First-principles data

clean Mo(110), reaction W(CO)5* → W(CO)4* + CO* (further dissociation; following W(CO)6 → W(CO)5* + CO*; the grafted W is bonded to four Mo of the surface), 1.12 nm² simulation cell / RPBE//r²SCAN+rVV10 (remark: not checked against measurements; the initial surface has a lower form) / reaction energy (negative = exothermic): 0.38 eV / ΔEr to the product at the lowest-energy site found: 0.22 eV
amorphous Ta2O5 surface with an OH density of 4.7 nm⁻², reaction MoF6 → MoF5* + F* (with one of the surface's O pulled off it and onto the Mo in the product's settled form), 1.27 nm² periodic slab model / r²SCAN+rVV10 (remark: not checked against measurements; one patch of a glass that a learned potential made; the slab has a lower form) / ΔE_rxn (separated reactants → adsorbed products, surface annealed): -1.80 eV
the reaction Ru(cyclo[C(CHCH3)CHCHCHCH])(dmpd)* → Ru(dmpd)* + cyclo[C(CHCH3)CHCHCHCH]* on Ru(10-11), dmpd: 2,4-dimethylpentadienyl / RPBE//rev-vdW-DF2 (remark: this method puts whole depositions too far uphill; close to its periodic image, so may depend on the cell's size) / surface reaction energy ΔE, each adsorbate in its own cell: -1.15 eV
bare TiN(100) slab, reaction RuCp2 → C10H9Ru* + H* (by C-H scission, with the H going to the surface's N; RuCp2 = bis(cyclopentadienyl)ruthenium), 1.16 nm² periodic slab model / rev-vdW-DF2//r²SCAN+rVV10 (remark: not checked against measurements) / ΔE_rxn (separated reactants → adsorbed products): 0.17 eV
loss of one H from BHOC(CF3)(CHC(CF3)(O))* to form BOC(CF3)(CHC(CF3)(O))* and H* on rhodium (111) / r²SCAN+rVV10//rev-vdW-DF2 (remark: not checked against measurements; the slab's lower magnetic state isn't used) / surface reaction energy ΔE, each adsorbate in its own cell: -0.10 eV
clean W(110), reaction Ru(tmm)(CO)3 → C7H5O3Ru* + H* (by C-H scission; Ru(tmm)(CO)3 = tricarbonyl(trimethylenemethane)ruthenium) at a full inhibitor layer of aniline (bound by aniline → C6H6N* + ½ H2; 2.0 per nm²), 1.48 nm² periodic slab model / optB88-vdW//r²SCAN+rVV10 (remark: not checked against measurements; no path to this product was searched) / ΔE_rxn (separated reactants → adsorbed products): -1.76 eV
otherwise Cl-covered Si(001)-2×1, reaction CH3* + H* → CH4(g) (recombinative desorption) at the two atoms of one dimer (Si-CH3 and Si-H), 2.36 nm² cell / HSE06-D3(BJ)//r²SCAN+rVV10 (remark: not checked against measurements; the reference surface relaxed to a lower form) / reaction energy to the separated products: 2.12 eV / reaction energy (to the adsorbed products, before desorption): 1.88 eV / desorption energy of the gas-phase product: 0.25 eV
scission of surface-bound AlH(CH3)Cl into surface-bound AlHCl and CH3 on the Al/Co termination of CoAl(110) / rev-vdW-DF2 (remark: this method puts whole depositions too far uphill) / surface reaction energy ΔE, each adsorbate in its own cell: -0.26 eV
SiCH2CHCH2* → CH2CHCH2* + Si* step on the Si-terminated CoSi2(111) slab / r²SCAN+rVV10//rev-vdW-DF2 (remark: not checked against measurements) / surface reaction energy ΔE, each adsorbate in its own cell: 0.10 eV
the reaction TaCp(CO)4* → TaCp(CO)3* + CO* on Al-terminated Al3Ta(110) / rev-vdW-DF2 (remark: this method puts whole depositions too far uphill) / surface reaction energy ΔE, each adsorbate in its own cell: -1.10 eV
surface decomposition of AlHF2* to AlHF* + F* on the Al termination of RuAl(100) / optB88-vdW//rev-vdW-DF2 (remark: this method puts whole depositions too far uphill) / surface reaction energy ΔE, each adsorbate in its own cell: 0.49 eV
reaction Hdmap* → dmap* + H* on Ni(111), Hdmap: 1-dimethylamino-2-propanol, dmap: 1-dimethylamino-2-propoxide / rev-vdW-DF2 (remark: not checked against measurements) / surface reaction energy ΔE, each adsorbate in its own cell: -0.84 eV
reaction CN* → C* + N* on Mo/N-terminated β-Mo2N(001) / optB88-vdW//rev-vdW-DF2 (remark: not checked against measurements) / surface reaction energy ΔE, each adsorbate in its own cell: -0.94 eV
amorphous Al2O3 surface with an OH density of 7.2 nm⁻², reaction HexSH → C6H13S* + H* (by S-H scission; HexSH = hexanethiol), 1.11 nm² periodic slab model / optB88-vdW//r²SCAN+rVV10 (remark: not checked against measurements; one patch of a glass that a learned potential made; the slab has a lower form) / ΔE_rxn (separated reactants → adsorbed products): -0.91 eV
amorphous SiO2 with 4.1 OH per nm², reaction Mo(CO)6 → Mo(CO)5* + CO at a full inhibitor layer of butyltrihydroxysilane (bound by Si(nBu)(OH)3 + H* → SiC4H11O2* + H2O; 2.8 per nm²), less one molecule per cell,, 1.45 nm² cell / ωB97M-V//r²SCAN+rVV10 (remark: not checked against measurements; one patch of a glass that a learned potential made; the slab has a lower form) / ΔE_rxn (separated reactants → adsorbed products): 0.16 eV
reaction Mo(CH3NCH2)(N(CH3)2)3* → Mo(N(CH3)2)3* + CH3NCH2* on Si-terminated tetragonal MoSi2(112) / r²SCAN+rVV10//rev-vdW-DF2 (remark: this method puts whole depositions too far uphill) / surface reaction energy ΔE, each adsorbate in its own cell: -2.02 eV
cleavage of hydrogen from surface-bound CHNH, with HCN and H both staying adsorbed, on θ-CuAl2(001) terminated by aluminum / optB88-vdW//rev-vdW-DF2 (remark: not checked against measurements; the surface itself rearranges) / surface reaction energy ΔE, each adsorbate in its own cell: 0.40 eV
scission of surface-bound CH3CH(CH2)NC(CH2)NC(CH3)CH3 into surface-bound CH3CH(CH2)NC(CH2)N and CH3CCH3 on the Ni/Si termination of NiSi(111) / RPBE//rev-vdW-DF2 (remark: not checked against measurements; the surface itself rearranges) / surface reaction energy ΔE, each adsorbate in its own cell: -0.36 eV
elementary step HCHO* → CH2* + O* on the Ru/Si-terminated (110) surface of RuSi in the CsCl structure type / optB88-vdW//rev-vdW-DF2 (remark: not checked against measurements) / surface reaction energy ΔE, each adsorbate in its own cell: -0.22 eV
surface reaction CH3I(a) → CH3(a) + I(a) on the Si termination of TiSi(210) (unit cell axes b < c < a) / RPBE//rev-vdW-DF2 (remark: not checked against measurements) / surface reaction energy ΔE, each adsorbate in its own cell: -0.53 eV
InAs(110) clean surface, reaction Al (adatom) + In (top layer) → Al (top layer) + In (adatom) (an adatom's exchange into the top layer), 1.57 nm² simulation cell / HSE06-D3(BJ)//r²SCAN+rVV10 (remark: not checked against measurements; its electronic state is in doubt) / reaction energy (negative = exothermic): -0.86 eV
amorphous InGaZnO4 with 6.9 OH per nm², reaction OH* + aniline → NHPh* + H2O, 1.16 nm² cell / rev-vdW-DF2//r²SCAN+rVV10 (remark: not checked against measurements; one patch of a glass that a learned potential made; other bonds change too; the slab has a lower form) / reaction energy from the separated reactants to the separated products: 0.36 eV / desorption energy of the gaseous by-product: 0.91 eV
CHCHCHC* dissociation to CCHCHC* + H* at the (211) surface of iridium / r²SCAN+rVV10//rev-vdW-DF2 (remark: not checked against measurements) / surface reaction energy ΔE, each adsorbate in its own cell: -0.11 eV
F-doped silicon oxide (SiOF) with 7 at.% F (amorphous Si36F8O68 model), reaction Si-F + HCl → Si-Cl + HF of one molecule with one Si-F bond, cleavage of one 1.58 Å bond chosen for a low-lying transition state, the Si under attack having one F neighbor at 1.58 Å and three O at 1.60, 1.61 and 1.61 Å, the leaving F bonded to 1 Si / r²SCAN on r²SCAN+rVV10 geometries (remark: the same calculation in r2SCAN+rVV10 missed its lab check on reaction energies; the glass is a bond-switching model) / reaction energy E_rxn (w.r.t. the isolated molecule and bare glass, by-product outgassed, negative if downhill): 0.67 eV
CCCCC* → CCC* + C2* on Si-terminated tetragonal WSi2(112) / optB88-vdW//rev-vdW-DF2 (remark: not checked against measurements; the surface itself rearranges) / surface reaction energy ΔE, each adsorbate in its own cell: 0.81 eV
the reaction Al(CH3)3* + TiI4* → Al(CH3)3I* + TiI3* on Al-terminated γ-TiAl(110) / rev-vdW-DF2 (remark: this method puts whole depositions too far uphill; an adsorbed state has a lower form, perhaps behind a barrier) / surface reaction energy ΔE, each adsorbate in its own cell: -1.13 eV
hydroxylated monoclinic ZrO2(-111), with 4.5 bridging OH per nm², reaction Zr(NMe2)4 → Zr(NMe2)3* + NMe2* (Zr(NMe2)4 = tetrakis(dimethylamido)zirconium) at a full inhibitor layer of (dimethylamino)trimethylsilane (bound by SiMe3(NMe2) + H* → SiC3H9* + C2H7N; 3.0 per nm²), 1.33 nm² cell / HSE06-D3(BJ)//r²SCAN+rVV10 (remark: not checked against measurements; other bonds change too) / ΔE_rxn (separated reactants → adsorbed products): 0.89 eV
reaction Sc(CH3CH(CH2)CH3)Cp2* + H* → ScCp2* + CH3CH(CH3)CH3* on Al/Sc-terminated Al3Sc(111) / RPBE//rev-vdW-DF2 (remark: this method puts whole depositions too far uphill; a pose with a barely broken bond is lower) / surface reaction energy ΔE, each adsorbate in its own cell: -1.13 eV
amorphous TiO2 with 4.1 OH per nm², reaction [C6H6N]* + HfCl4 → Cl* + [C6H6N]HfCl3 at a full inhibitor layer of aniline (bound by aniline + OH* → C6H6N* + H2O; 2.7 per nm²), less one molecule per cell,, 1.46 nm² cell / r²SCAN+rVV10 (remark: not checked against measurements; one patch of a glass that a learned potential made) / reaction energy from the separated reactants to the separated products: 0.41 eV
surface decomposition of SiH3I* to SiH2I* + H* on the Si termination of TaSi2(10-12) / rev-vdW-DF2 (remark: not checked against measurements) / surface reaction energy ΔE, each adsorbate in its own cell: -1.06 eV
amorphous organosilica (SiCOH) with a quarter of its siloxane linkages replaced by Si-CH2-Si (represented by Si32C16O48H32), reaction Si-O + H2 → Si-H + H-O of one molecule with one Si-O bond, attack at the Si of one SiO3C1 unit, 1.62 Å bond taken as typical, leaving O shared by 2 Si with a bridging angle of 138° / PBE0-D3(BJ) on r²SCAN+rVV10 geometries (remark: the same calculation in r2SCAN+rVV10 missed its lab check on reaction energies; the glass is a bond-switching model) / overall reaction energy from the free gas molecule and guest-free glass to the product (negative if downhill): 1.89 eV
clean Cu(111), reaction [C4H9O3P]H* + Hf(OtBu)4 → [C4H9O3P]Hf(OtBu)3* + tBuOH (Hf(OtBu)4 = tetrakis(tert-butoxo)hafnium) at a full inhibitor layer of butylphosphonic acid (bound by BuPO3H2 → PC4H10O3* + ½ H2; 5.4 per nm²), less one molecule per cell,, 1.48 nm² periodic slab model / rev-vdW-DF2//r²SCAN+rVV10 (remark: not checked against measurements; a chelated product may be lower; a product has no bond to the surface, and might desorb; the reference layer relaxed to a lower form; the separated products may be too high) / reaction energy from the separated reactants to the separated products: 1.41 eV